First-principles data

compound  space group  case  functional  ΔE_f [eV/atom]  experiment
cubic Zn2OsH6  No. 225  -  DFT (r2SCAN)  0.04  -
trigonal SnGeO3  No. 163  -  HSE06+D3  -1.60  -
trigonal Li6O5  No. 164  -  DFT (r2SCAN)  -1.56  -
TmBiS3  R-3  -  DFT (r2SCAN)  -1.38  -
monoclinic Co2SmB2  No. 15  -  DFT (r2SCAN)  -0.39  -
cubic Cs2TeI6  No. 225  -  r2SCAN+rVV10  -0.95  -
tetragonal SnNi2Hf2  No. 136  -  DFT (r2SCAN)  -0.58  -
trigonal Th2Na3KP4  No. 164  -  r2SCAN+rVV10  -0.98  -
Lu2Zr3Pt3  Cmcm  -  DFT (r2SCAN)  -0.99  -
fluorite-type Al2Cu  -  -  DFT (r2SCAN)  -0.21  Al2Cu (I4/mcm): formation enthalpy -9.75 kcal/mol, or -0.141 eV/atom (298 K)
tetragonal Pt2ThB2C  No. 139  -  DFT (r2SCAN)  -0.71  -
monoclinic MgBiAsTe4  No. 11  -  r2SCAN+rVV10  -0.36  -
trigonal ScZnON  No. 156  treated as non-magnetic  HSE06+D3  -1.73  -
orthorhombic AuYBaTe3  No. 63  -  DFT (r2SCAN)  -1.46  -
monoclinic NbYN2  No. 8  -  DFT-PBE  -1.37  -
LiPbF3  R3m  -  DFT (r2SCAN)  -2.79  -
tetragonal ThNi2LaN4  No. 121  -  DFT (r2SCAN)  -0.85  -
rock-salt CaO  Fm-3m  -  PBE0  -3.02  formation enthalpy -634.9 kJ/mol (cubic, 298 K)
orthorhombic InRhLu  No. 62  -  DFT (r2SCAN)  -0.81  -
cubic SnTi3H  No. 221  -  r2SCAN+rVV10  -0.47  -
Li2Po  Fm-3m  -  DFT (r2SCAN)  -1.01  -
rhombohedral MoW4C5  No. 166  -  DFT (r2SCAN)  -0.09  -
monoclinic ThSe3  No. 11  -  vdW-DF-cx  -1.35  -
trigonal Al4SrLiO6N  No. 159  -  DFT (r2SCAN)  -2.89  -
tetragonal Ru4Sc5Sr  No. 129  -  DFT (r2SCAN)  -0.46  -
trigonal Th3Yb2  No. 164  -  DFT (r2SCAN)  0.03  -
monoclinic WSiAs  No. 12  -  r2SCAN+rVV10  -0.10  -
orthorhombic TiHg2O4  No. 70  -  r2SCAN+rVV10  -1.63  -
Ti2W4Al2C5  P-6m2  -  DFT-PBEsol  -0.44  -
α-UO3  No. 164  -  r2SCAN+rVV10  -3.20  UO3 (orthorhombic): formation enthalpy -1263.6 kJ/mol
monoclinic ScNa3Cl6  No. 14  -  hybrid DFT (HSE06)  -2.10  -
cubic YO  No. 225  -  DFT (r2SCAN)  -2.99  -